Hf5Mn4Pd [P4/mmm]; r2SCAN; states at the Fermi level 0.58 per eV per atom